DFT results

compound  system  theory  remark  result
reaction Ru(C2H5)Cp(CO)2* → Ru(cyclo[CCHCHCHCH])(C2H5)(CO)2* + H* on Ru(0001) precovered with 5.0 O per nm²  1.59 nm² cell  harmonic transition-state theory on r²SCAN+rVV10//rev-vdW-DF2  the same calculation in rev-vdW-DF2 missed its lab check on clean surfaces' barriers; may be too fast, as any rise to the separated fragments isn't counted  log10 of the forward rate coefficient in s⁻¹ at 200 °C 9.4; log10 of the forward rate coefficient in s⁻¹ at 300 °C 9.9; log10 of the forward rate coefficient in s⁻¹ at 400 °C 10.2; log10 of the unblocked reaction probability per gas-surface encounter at 300 °C (no blocking by the layer) 0.0
elementary step CH3CO* + * → CH3C* + O* on Mo(111)  -  harmonic transition-state theory on optB88-vdW//rev-vdW-DF2  the same calculation in rev-vdW-DF2 missed its lab check on barriers  log10 of the forward rate coefficient in s⁻¹ at 200 °C 9.1; log10 of the forward rate coefficient in s⁻¹ at 300 °C 9.8; log10 of the forward rate coefficient in s⁻¹ at 400 °C 10.3; log10 of the reverse rate constant in s⁻¹ at 300 °C, per site at unit coverages -1.2
surface reaction Rh(CH2CHCH2)2(ads) + O(ads) → Rh(CH2CHCH2)(ads) + CH2CH(CH2)O(ads) on Rh(211)  -  harmonic transition-state theory on rev-vdW-DF2  this method missed its lab check on barriers; the path may rise further; a much lower path may exist; only an estimate, as no saddle converged  log10 k_fwd (s⁻¹ per site, unit coverages) at 200 °C -13.3; log10 k_fwd (s⁻¹ per site, unit coverages) at 300 °C -8.7; log10 k_fwd (s⁻¹ per site, unit coverages) at 400 °C -5.5; log10 of the reverse rate constant in s⁻¹ at 300 °C, per site at unit coverages -0.5
surface reaction CH3CHC(O)CCHCHC(ads) + O(ads) → CH3CC(O)CCHCHC(ads) + OH(ads) on Ir(111)  -  harmonic transition-state theory on RPBE//rev-vdW-DF2  -  log10 k_fwd (s⁻¹ per site, unit coverages) at 200 °C 2.1; log10 k_fwd (s⁻¹ per site, unit coverages) at 300 °C 4.1; log10 k_fwd (s⁻¹ per site, unit coverages) at 400 °C 5.5; log10 of the reverse rate constant in s⁻¹ at 300 °C, per site at unit coverages 4.7